## elementary step Mo(OH)Cl$_4$* → MoOCl$_4$* + H* on β-Mo$_2$N(001) (Mo/N termination)
r2SCAN+rVV10//rev-vdW-DF2 results
remark: this method puts whole depositions too far uphill; may include the slab's own magnetism
reaction energy with each species adsorbed separately: -0.16 eV

## amorphous Si4O5N2, reaction Si-N + H2O → Si-OH + H-N of one molecule with one Si-N bond, at one 1.73 Å bond picked as typical, with the attacked Si bonded to 2 O and 2 N, and the leaving N to 3 Si at angles of 107° and 129° to the bond
r2SCAN+rVV10 results
remark: a learned potential made the glass; the attacked bond doesn't fully break
ΔE$_{ZPE}$ at the TS (vs. free gas + empty glass): -0.01 eV
ZPE correction to the reaction energy (from the gas-phase molecule and pristine glass): 0.14 eV